First-principles data

When gaseous MoCpCl(CO) (name: carbonylchloro(cyclopentadienyl)molybdenum) is calculated with G0W0@ωB97X-D3(BJ)//ωB97X-D3(BJ) (remark: not checked against measurements), the binding energy of occupied level 13 counted down from the HOMO, degenerate levels counted once is 15.1 eV, the binding energy of occupied level 14 counted down from the HOMO, degenerate levels counted once is 15.3 eV, the binding energy of occupied level 15 counted down from the HOMO, degenerate levels counted once is 18.4 eV, the binding energy of occupied level 16 counted down from the HOMO, degenerate levels counted once is 18.4 eV, the binding energy of occupied level 17 counted down from the HOMO, degenerate levels counted once is 18.8 eV and the binding energy of occupied level 18 counted down from the HOMO, degenerate levels counted once is 23.4 eV.

We ran G0W0@ωB97X-D3(BJ)//ωB97X-D3(BJ) on gaseous MoCpBr (name: bromo(cyclopentadienyl)molybdenum) (remark: not checked against measurements) and found that its binding energy of occupied level 13 counted down from the HOMO, degenerate levels counted once is 18.2 eV, its binding energy of occupied level 14 counted down from the HOMO, degenerate levels counted once is 18.6 eV, its binding energy of occupied level 15 counted down from the HOMO, degenerate levels counted once is 22.9 eV, its binding energy of occupied level 16 counted down from the HOMO, degenerate levels counted once is 23.2 eV and its binding energy of occupied level 17 counted down from the HOMO, degenerate levels counted once is 27.5 eV.

We ran G0W0@ωB97X-D3(BJ)//ωB97X-D3(BJ) on gaseous AlH(OiPr) (name: hydrido(isopropoxo)aluminium) (remark: not checked against measurements) and found that its binding energy of occupied level 13 counted down from the HOMO, degenerate levels counted once is 16.9 eV, its binding energy of occupied level 14 counted down from the HOMO, degenerate levels counted once is 19.5 eV, its binding energy of occupied level 15 counted down from the HOMO, degenerate levels counted once is 22.5 eV, its binding energy of occupied level 16 counted down from the HOMO, degenerate levels counted once is 24.6 eV and its binding energy of occupied level 17 counted down from the HOMO, degenerate levels counted once is 30.4 eV.

We ran G0W0@ωB97X-D3(BJ)//ωB97X-D3(BJ) on gaseous MoO2Cl2(AsH3) (name: (arsine)dichlorodioxomolybdenum) (remark: not checked against measurements) and found that its binding energy of occupied level 13 counted down from the HOMO, degenerate levels counted once is 14.7 eV, its binding energy of occupied level 14 counted down from the HOMO, degenerate levels counted once is 15.1 eV, its binding energy of occupied level 15 counted down from the HOMO, degenerate levels counted once is 21.8 eV, its binding energy of occupied level 16 counted down from the HOMO, degenerate levels counted once is 24.9 eV and its binding energy of occupied level 17 counted down from the HOMO, degenerate levels counted once is 28.6 eV.

When gaseous SeCl(OSiMe3) (name: chloro(trimethylsiloxo)selenium) is calculated with G0W0@ωB97X-D3(BJ)//ωB97X-D3(BJ) (remark: not checked against measurements), the binding energy of occupied level 13 counted down from the HOMO, degenerate levels counted once is 21.4 eV, the binding energy of occupied level 14 counted down from the HOMO, degenerate levels counted once is 22.3 eV, the binding energy of occupied level 15 counted down from the HOMO, degenerate levels counted once is 23.2 eV, the binding energy of occupied level 16 counted down from the HOMO, degenerate levels counted once is 25.7 eV and the binding energy of occupied level 17 counted down from the HOMO, degenerate levels counted once is 30.9 eV.

We ran G0W0@ωB97X-D3(BJ)//ωB97X-D3(BJ) on gaseous Hf(OMe)3(SMe) (name: (methanethiolato)trimethoxohafnium) (remark: not checked against measurements) and found that its binding energy of occupied level 13 counted down from the HOMO, degenerate levels counted once is 22.0 eV, its binding energy of occupied level 14 counted down from the HOMO, degenerate levels counted once is 23.7 eV and its binding energy of occupied level 15 counted down from the HOMO, degenerate levels counted once is 30.2 eV.

When gaseous Mo(PhEt)(CO) (name: carbonyl(ethylbenzene)molybdenum) is calculated with G0W0@ωB97X-D3(BJ)//ωB97X-D3(BJ) (remark: not checked against measurements), the binding energy of occupied level 13 counted down from the HOMO, degenerate levels counted once is 14.4 eV, the binding energy of occupied level 14 counted down from the HOMO, degenerate levels counted once is 14.7 eV, the binding energy of occupied level 15 counted down from the HOMO, degenerate levels counted once is 15.0 eV, the binding energy of occupied level 16 counted down from the HOMO, degenerate levels counted once is 15.7 eV, the binding energy of occupied level 17 counted down from the HOMO, degenerate levels counted once is 17.1 eV and the binding energy of occupied level 18 counted down from the HOMO, degenerate levels counted once is 17.5 eV.

When gaseous RuH2F2 (name: difluorodihydridoruthenium) is calculated with G0W0@ωB97X-D3(BJ)//ωB97X-D3(BJ) (remark: not checked against measurements), the binding energy of occupied level 13 counted down from the HOMO, degenerate levels counted once is 17.1 eV, the binding energy of occupied level 14 counted down from the HOMO, degenerate levels counted once is 35.5 eV and the binding energy of occupied level 15 counted down from the HOMO, degenerate levels counted once is 36.2 eV.